Simulation summary

We ran TASK on NbSe2 (space group C2/m, monoclinic) and found that its density of states within about 0.4 eV of the Fermi level is 0.503 states/eV per atom.
We ran DFT (PBEsol) on Fe3Co6Ni2Pd4 (space group Cm) (Cm order with 67% unlike pairs) and found that its density of states within about 0.4 eV of the Fermi level is 1.185 states/eV per atom, its spin polarisation near the Fermi level is -61.51 % and its largest spin moment on one atom is 2.642 μB.
When Au2ZnO4 (space group Fd-3m) is calculated with revTPSS (remark: doubtful: a missing or small moment may come from starting with too little spin, or none), the density of states within about 0.4 eV of the Fermi level is 1.047 states/eV per atom.
We ran DFT (r2SCAN) on TaSTe (space group F-43m, cubic) (using the HfSTe cell parameters) and found that its density of states within about 0.4 eV of the Fermi level is 0.671 states/eV per atom, its elastic constant C11 is 12.43 GPa, its elastic constant C12 is 32.99 GPa and its elastic constant C44 is -15.03 GPa.
We ran DFT (r2SCAN) on PtCo2PdGe2 (space group Amm2, orthorhombic) and found that its density of states within about 0.4 eV of the Fermi level is 0.439 states/eV per atom and its largest spin moment on one atom is 1.737 μB.
We ran HSE06+D3(BJ) on TiSn3TeS7 (space group Pm) (on the lattice of ZrSn3TeS7) and found that its density of states within about 0.4 eV of the Fermi level is 0.095 states/eV per atom.
We ran N12 on Sb3Ga3N5As (space group P3m1, trigonal) (+1% biaxial strain parallel to (0001), zero out-of-plane strain) and found that its density of states within about 0.4 eV of the Fermi level is 0.239 states/eV per atom.
When Ag8SbP2 (space group C2/m, monoclinic) is calculated with DFT (LDA), the density of states within about 0.4 eV of the Fermi level is 0.244 states/eV per atom.
When Sc2CrCu9 (space group P4/mmm) (on the lattice of Sc2CrNi9) is calculated with mBEEF, the density of states within about 0.4 eV of the Fermi level is 0.545 states/eV per atom, the spin polarisation near the Fermi level is -3.03 % and the largest spin moment on one atom is 3.680 μB.
When Co9TaHf2 (space group R-3m, rhombohedral) (+1.5% equibiaxial strain in (0001)) is calculated with DFT (r2SCAN), the density of states within about 0.4 eV of the Fermi level is 1.373 states/eV per atom, the energy relative to the unstrained cell is 7.586 meV/atom and the mean in-plane stress, positive in tension is 6.483 GPa.
When Pt13Pd2 (space group P-1, triclinic) is calculated with BEEF-vdW, the density of states within about 0.4 eV of the Fermi level is 1.567 states/eV per atom.
When Sn4SSe6Te (space group P3m1) is calculated with r2SCAN+D3(BJ), the density of states within about 0.4 eV of the Fermi level is 0.133 states/eV per atom.
We ran MS0 on WLuBa2O6 (space group I4/mmm, tetragonal) and found that its density of states within about 0.4 eV of the Fermi level is 0.324 states/eV per atom.
We ran hybrid DFT (HSE06) on Pt4TiZr2Si4 (space group Immm, orthorhombic) and found that its density of states within about 0.4 eV of the Fermi level is 0.192 states/eV per atom.
When Al6PtCoRu4 (space group P4/mmm, tetragonal) (+0.5% equibiaxial strain in (001)) is calculated with DFT (r2SCAN), the density of states within about 0.4 eV of the Fermi level is 0.568 states/eV per atom, the energy relative to the unstrained cell is 0.705 meV/atom and the mean in-plane stress, positive in tension is 1.873 GPa.
We ran rev-vdW-DF2 on ordered Hf0.75Ti0.25SSe (space group P-3m1, trigonal) (+1.5% equibiaxial strain in (0001)) and found that its density of states within about 0.4 eV of the Fermi level is 0.186 states/eV per atom, its energy relative to the unstrained cell is 4.213 meV/atom and its mean in-plane stress, positive in tension is 2.071 GPa.
We ran DFT (r2SCAN) on AlNi6Hf (space group Amm2, orthorhombic) (using the HfPd6Al cell parameters) and found that its density of states within about 0.4 eV of the Fermi level is 0.777 states/eV per atom, its spin polarisation near the Fermi level is -33.53 % and its largest spin moment on one atom is 0.451 μB.
We ran DFT (LDA) on PtCo2Mo (space group I4/mmm, tetragonal) (P = 5 GPa) and found that its density of states within about 0.4 eV of the Fermi level is 1.231 states/eV per atom and its largest spin moment on one atom is 0.485 μB.
We ran DFT (r2SCAN) on NiSr3N3 (space group Cmcm, orthorhombic) and found that its density of states within about 0.4 eV of the Fermi level is 0.455 states/eV per atom.
We ran DFT (r2SCAN) on Au5Mn (space group Amm2, orthorhombic) and found that its density of states within about 0.4 eV of the Fermi level is 0.320 states/eV per atom and its largest spin moment on one atom is 4.458 μB.
When PtPdHf10 (space group C2/m, monoclinic) is calculated with DFT (r2SCAN), the density of states within about 0.4 eV of the Fermi level is 1.056 states/eV per atom, the shear modulus (Hill average) is 46.94 GPa, the Young's modulus (Hill average) is 124.2 GPa, the Poisson's ratio (Hill average) is 0.323, the longitudinal speed of sound in a polycrystal is 3.589 km/s and the transverse speed of sound in a polycrystal is 1.834 km/s.
We ran DFT (r2SCAN) on ordered Hf1.5Zr0.5CS (space group P-3m1, trigonal) and found that its density of states within about 0.4 eV of the Fermi level is 0.201 states/eV per atom and its energy relative to the P3m1 order is -0.034 meV/atom.
When Al9Cu4Pt2 (space group P-3m1, trigonal) is calculated with DFT (r2SCAN), the density of states within about 0.4 eV of the Fermi level is 0.226 states/eV per atom.
When Ti4ZnCaO8 (space group Amm2, orthorhombic) is calculated with BEEF-vdW, the density of states within about 0.4 eV of the Fermi level is 0.464 states/eV per atom.